crystal, symmetry, method, mean atomic volume [Å3/atom]
monoclinic Co₂NbS₃, P2₁/m, r²SCAN+rVV10, 17.6
hexagonal Zr₃Ti₃NiSb₂, P-62m, r²SCAN, 19.5
cubic Sc₆Ag₂CO, Fm-3m, r²SCAN, 17.7
tetragonal NbFeIrPt, I-4m2, r²SCAN, 14.8
PtRhF6, C2, r²SCAN, 12.2
monoclinic Li₃SmHo₂S₆, C2/m, r²SCAN, 20.6
tetragonal Ni₉IrGe₂, P4/mmm, r²SCAN, 11.3
hexagonal FeNb₄Se₈, P6₃/mmc, r²SCAN, 20.9
Cu2CoF6, P-1, r²SCAN+U, 11.7
rhombohedral Ag₂HgMnCl₆, R3, r²SCAN+U+rVV10, 23.0
tetragonal YAu₂ZnAl, I-4m2, r²SCAN, 19.4
rhombohedral LiZr₂(AsO₄)₃, R-3c, r²SCAN, 15.1
cubic Li₃Bi, -, r²SCAN, 18.8
tetragonal Sc₄Mg₃Pd, P4/mmm, r²SCAN, 21.8
LuFeB4, Pbam, r²SCAN, 9.1
hexagonal Ba₄PdCuZn₂, P-6m2, r²SCAN+rVV10, 36.5
monoclinic Na₃Rh₂USe₆, C2/m, r²SCAN, 22.0
orthorhombic SrYAgS₃, Cmcm, r²SCAN, 23.1
orthorhombic Ce₂AlTaN₅, Cmc2₁, r²SCAN, 12.4
monoclinic Ag₃TeSe₂, C2/m, r²SCAN+rVV10, 24.4
cubic CsVN₂, Fd-3m, r²SCAN, 18.0
tetragonal CeAcSbO₂, I4mm, r²SCAN, 22.8
orthorhombic ZrCu₇In₅, Imm2, r²SCAN, 16.1
Zr2O, P-3m1, r²SCAN, 16.1
triclinic Tl₂MnScO₆, P1, r²SCAN, 12.3
rhombohedral Ti₃Nb₃Ir₂, R32, r²SCAN, 16.2
trigonal Li₃DySb₂, P-3m1, r²SCAN, 21.2
rhombohedral Sc₂BiAs, R-3m, r²SCAN, 23.6
tetragonal CrNi₂Pd, P4/mmm, r²SCAN, 12.3
tetragonal Ra₂Fe₂O₅, P4/mmm, r²SCAN+U, 15.1
Ca6Pd2Si, P-62m, r²SCAN, 27.5
trigonal InGaSnF₆, P3m1, r²SCAN+rVV10, 15.6